Simulation summary

Calculations on a-Hf0.61Ba0.27W0.12Ox with DFT (r2SCAN) (remark: a learned potential made the glass) yield a static dielectric constant of 14.016. Calculations on a-Si0.58Mg0.21P0.21Ox with r2SCAN+rVV10 (remark: a learned potential made the glass) yield an optical relative permittivity ε_opt of 2.31 and a static dielectric constant of 5.03. With r2SCAN+rVV10, we obtain for amorphous Al80Zr20 oxide (remark: a learned potential made the glass; this method failed its lab check; its conductivities tend to be low) a harmonic Allen-Feldman heat conductivity at room temperature of 1.32 W m-1 K-1 and a thermal diffusivity a (T = 300 K) of 0.529 mm²/s. With DFT (r2SCAN), we obtain for an yttrium-on-silicon substitution (Y_Si) in amorphous silicon-oxygen (33.3 at.% Si and 66.7 at.% O) (mean of the individual site values) (remark: the same calculation in HSE06 failed its lab check; a learned potential made the glass) an E(-/0) - E_VBM of 1.72 eV. With r2SCAN+rVV10, we obtain for amorphous In40Sn29Ge19Zn12 oxide (remark: a learned potential made the glass; this method failed its lab check; its conductivities tend to be low) a vibrational thermal conductivity at 600 K in the Allen–Feldman model of 0.833 W m-1 K-1. With DFT (r2SCAN), we obtain for amorphous Ca–Mg alloy (55 at.% Ca and 45 at.% Mg) (remark: a learned potential made the glass) a Kubo-Greenwood dc resistivity at room temperature of 65.2 μΩ cm. With r2SCAN+rVV10, we obtain for amorphous Ge10Sb8Te82 (remark: a learned potential made the glass; this method failed its lab check; its conductivities tend to be low) a harmonic Allen-Feldman heat conductivity at room temperature of 0.137 W m-1 K-1 and a thermal diffusivity a (T = 300 K) of 0.121 mm²/s. Calculations on a-B–N (78 at.% B and 22 at.% N, ρ = 2.123 g/cm³) with r2SCAN+rVV10 (remark: a learned potential made the glass) yield a Young's modulus of 224.264 GPa, a CN_avg of 4.435, an average bond length of 1.687 Å, a ΔEf of -0.206 eV atom⁻¹ and a pressure P of -3.669 GPa. With r2SCAN+rVV10, we obtain for amorphous Si78Mg22 oxynitride with 78% N (remark: a learned potential made the glass) an optical relative permittivity ε_opt of 3.75 and a static dielectric constant of 9.36. With r2SCAN+rVV10, we obtain for a-TiHfOx (Ti:Hf = 55:45) (remark: a learned potential made the glass) a k_min(300 K) in the Cahill-Pohl model of 1.1 W m-1 K-1, a Cahill–Pohl κ_min in the high-temperature limit of 1.2 W m-1 K-1, a compressional wave velocity of 5.51 km/s and a transverse elastic wave velocity of 2.84 km/s. With r2SCAN+rVV10, we obtain for amorphous Zr71Ti14Al9Hf6 oxide (remark: a learned potential made the glass; this method failed its lab check; its conductivities tend to be low) a vibrational thermal conductivity at 100 K in the Allen–Feldman model of 0.471 W m-1 K-1, a vibrational thermal conductivity at 150 K in the Allen–Feldman model of 0.689 W m-1 K-1, a vibrational thermal conductivity at 200 K in the Allen–Feldman model of 0.850 W m-1 K-1, a vibrational thermal conductivity at 250 K in the Allen–Feldman model of 0.964 W m-1 K-1, a vibrational thermal conductivity at 400 K in the Allen–Feldman model of 1.15 W m-1 K-1 and a vibrational thermal conductivity at 500 K in the Allen–Feldman model of 1.20 W m-1 K-1. With r2SCAN+rVV10, we obtain for amorphous C86B8H6 at 3.199 g/cm³ (remark: a learned potential made the glass; the glass is under strong stress; this method failed its lab check; its conductivities tend to be low) a harmonic Allen-Feldman heat conductivity at room temperature of 2.30 W m-1 K-1 and a thermal diffusivity a (T = 300 K) of 1.12 mm²/s. Calculations on a-Ge–Se (14 at.% Ge and 86 at.% Se) with r2SCAN with HSE06's shift (remark: a learned potential made the glass) yield an index of refraction at 1550 nm of 2.527. Calculations on amorphous Ti61Ta28Nb6Ba5 oxide with r2SCAN+rVV10 (remark: a learned potential made the glass) yield a volumetric mass density of 5.31 g/cm3. Calculations on a-TiNbOx (Ti:Nb = 88:12) with r2SCAN+rVV10 (remark: a learned potential made the glass) yield a k_min(300 K) in the Cahill-Pohl model of 1.1 W m-1 K-1, a Cahill–Pohl κ_min in the high-temperature limit of 1.3 W m-1 K-1, a compressional wave velocity of 6.03 km/s and a transverse elastic wave velocity of 3.19 km/s. Calculations on a-Ta0.67Hf0.33Ox with r2SCAN+rVV10 (remark: a learned potential made the glass) yield a volumetric mass density of 7.99 g/cm3.